{"formula": "Sc4PtNi2In", "sg": "R-3m, #166", "xc": "DFT (r2SCAN)", "density [g/cm3]": 7.045, "average nearest-neighbor distance ⟨dNN⟩ [angstrom]": 2.772, "cell parameter a [angstrom]": 4.648, "lattice constant c [angstrom]": 22.95, "average distance from the In site to its 14 nearest neighbors [angstrom]": 3.036}
{"formula": "AlAu3O6", "sg": "P-1", "xc": "DFT-PBEsol", "remark": "doubtful: it relaxed to a cell whose proportions differ from the given one's by over 8%", "calculated band gap Eg [eV]": 0.93}
{"formula": "WBO4", "sg": "I-4, #82", "xc": "DFT (r2SCAN)", "DOS near EF (about ±0.2 eV) [states/eV per atom]": 0.689}
{"formula": "NbGeC2", "sg": "P3m1, #156", "case": "+2% (0001) biaxial strain", "xc": "DFT (r2SCAN)", "strain along the (0001) plane normal [%]": -1.128}
{"formula": "VPd5Te", "sg": "P4/mmm, #123", "case": "-0.75% uniaxial deformation along [001]", "xc": "DFT-PBEsol", "net magnetization [μB/atom]": 0.00}
{"formula": "Hg3Zn5S6Se2", "sg": "P3m1, #156", "xc": "Stillinger-Weber (force field)", "mean atomic volume [Å^3/atom]": 22.4}
{"formula": "Ba3Mg2Cu2Bi4", "sg": "P-3m1, #164", "case": "-1% (0001) biaxial strain", "xc": "B1WC", "calculated band gap Eg [eV]": 0.65}
{"formula": "Ta2Ir5Mn", "sg": "Amm2, #38", "xc": "BEEF-vdW", "net magnetization [μB/atom]": 0.33}
{"formula": "UNi2Si2", "sg": "P4/nmm, #129", "xc": "MACE-MPA-0 (machine-learned potential)", "remark": "not the ground state", "formation energy per atom [eV atom⁻¹]": -0.60}
{"formula": "MgNiSn2O6", "sg": "R3, #146", "xc": "DFT (r2SCAN)", "maximum atom-resolved spin moment [Bohr magnetons]": 1.693}
{"formula": "HfFeZn4", "sg": "F-43m, #216", "xc": "HISS", "remark": "doubtful: the gap is so narrow that the bands may be crossed or inverted", "calculated band gap Eg [eV]": 0.02}
{"formula": "LaZn3O4", "sg": "Pm-3n, #223", "xc": "hybrid DFT (HSE06)", "formation energy per atom [eV atom⁻¹]": -1.69}
{"formula": "MgScIr4", "sg": "F-43m, #216", "case": "+1% strain along [111], no Poisson relaxation", "xc": "PET-OMat-S (machine-learned potential)", "strain energy [meV per atom]": 1.776, "axial stress under uniaxial loading (tensile positive) [GPa]": 3.353}
{"formula": "Fe2InSi", "sg": "P4/mmm", "case": "spins alternating (100) planes", "xc": "TM", "net magnetization [μB/atom]": 0.00}
{"formula": "TiSn2NbSe8", "sg": "P3m1, #156", "xc": "r²SCAN+D3(BJ)", "DOS near EF (about ±0.4 eV) [states/eV per atom]": 0.282}
{"formula": "VSn4Te10", "sg": "P-3m1, #164", "case": "-3% strain along [11-20], no Poisson relaxation", "xc": "PBEsol+DMFT", "highest long-lived on-site d-electron moment in the paramagnetic (PM) phase [Bohr magnetons]": 2.364, "largest instantaneous d-electron local moment [Bohr magnetons]": 2.728, "quasiparticle mass enhancement": 1.979}
{"formula": "Ga6NP4As", "sg": "P3m1, #156", "xc": "DFT (r2SCAN)", "elastic modulus C44 [GPa]": 49.38, "Poisson's ratio (Voigt–Reuss–Hill average)": 0.261, "estimated Vickers hardness (empirical correlation) [GPa]": 7.776, "longitudinal wave velocity of the polycrystalline aggregate [km/s]": 5.910, "polycrystalline transverse sound velocity [km/s]": 3.361, "Debye temperature from elastic constants [K]": 415.7}
{"formula": "AgAlTe2", "sg": "I-42d", "xc": "DFT-PBEsol", "hole effective mass (harmonic mean over directions) [m₀]": 0.232}
{"formula": "SrCu2SiS4", "sg": "P-42c, #112", "case": "under 3 GPa", "xc": "DFT (r2SCAN)", "mean atomic volume [Å^3/atom]": 20.3}
{"formula": "Ti2AlO", "sg": "P63/mmc, #194", "xc": "hybrid DFT (HSE06)", "DOS near EF (about ±0.2 eV) [states/eV per atom]": 0.471, "Hill-averaged shear modulus GH [GPa]": 109.5, "Hill-averaged Young's modulus [GPa]": 271.7, "elastic modulus C11 [GPa]": 316.0, "elastic modulus C12 [GPa]": 83.60, "elastic modulus C13 [GPa]": 116.1}
{"formula": "TiC", "sg": "P-6m2, #187", "xc": "DFT (r2SCAN)", "density [g/cm3]": 4.606, "average nearest-neighbor distance ⟨dNN⟩ [angstrom]": 2.213, "cell parameter a [angstrom]": 3.043, "lattice constant c [angstrom]": 2.691, "shortest interatomic distance involving Ti [angstrom]": 2.213, "observed": "TiC (cubic, Fm-3m): density 4.93 g/cm³ (293 K)"}
{"formula": "Sn5SSe3Te", "sg": "I4mm, #107", "case": "in the unit cell of Pb5SSe3Te", "xc": "hybrid DFT (HSE06)", "calculated band gap Eg [eV]": 0.46}
{"formula": "AgAlSiTe4", "sg": "I-4, #82", "xc": "SCAN+rVV10", "electron effective mass m* [m₀]": 0.44}
{"formula": "CuGeF6", "sg": "R-3, #148", "xc": "PBEsol+DMFT", "highest long-lived on-site d-electron moment in the paramagnetic (PM) phase [Bohr magnetons]": 0.960, "largest instantaneous d-electron local moment [Bohr magnetons]": 0.982}
{"formula": "inverse Heusler Fe2CoSi", "xc": "optPBE-vdW", "mean atomic volume [Å^3/atom]": 11.1}
{"formula": "nevskite (BiSe)", "sg": "P-3m1, #164", "case": "shear strain of +3% between the [11-20] and [0001] directions", "xc": "rVV10", "strain energy [meV per atom]": 2.121, "shear stress σs [GPa]": 0.726}
{"formula": "C6H16Al2Cl4N2", "sg": "P-1, #2", "case": "+1% strain along [010], no Poisson relaxation", "xc": "HISS", "calculated band gap Eg [eV]": 7.71}
{"formula": "Ba3Ta2O3S4", "sg": "P63", "xc": "DFT (LDA)", "DOS near EF (about ±0.4 eV) [states/eV per atom]": 0.300}
{"formula": "MnTeS2", "sg": "R-3m", "case": "+1% biaxial strain in the (0001) plane", "xc": "DFT (LDA)", "DOS near EF (about ±0.2 eV) [states/eV per atom]": 0.685, "Fermi-surface average of vF [10⁵ m/s]": 3.702, "electron spin polarization in an energy window around EF [%]": -53.15, "maximum atom-resolved spin moment [Bohr magnetons]": 1.884, "volumetric magnetocrystalline anisotropy Kmc (positive for easy axis, negative for easy plane) [MJ/m³]": -1.531, "orbital moment of the most magnetic element [Bohr magnetons]": 0.019}
{"formula": "stillwellite-type CaBPO5", "xc": "MACE-MPA-0 (machine-learned potential)", "lowest ω_opt(Γ) (< 0 if imaginary) [cm-1]": -119.6}
{"formula": "TiFePtNi", "sg": "P4mm, #99", "xc": "rSCAN", "net magnetization [μB/atom]": 0.71}
{"formula": "NbCuCo", "sg": "P63/mmc, #194", "xc": "AM05", "formation energy per atom [eV atom⁻¹]": -0.02}